Calculated properties

Crystal	System	Theory	Remark	Bond length Ga-H (q = 0) [Å]	ω_e of the Ga-H stretch, charge state 0 [1/cm]	Anharmonic ν̃(Ga–H) stretch, charge state 0 [1/cm]	Harmonic Ga-D stretching-mode wavenumber in the 0 charge state [1/cm]	Anharmonic Ga-D stretch wavenumber at charge state 0 [1/cm]
a Ga dangling bond (backed by three As) with added H near the interface of Al2O3 on In0.5Ga0.5As(110)	0.8 Å into the In0.5Ga0.5As from interface 2, the lower (110) face of In0.5Ga0.5As against Al2O3	r²SCAN	one site in one model; this method missed its lab check	1.570	1864	1800	1328	1295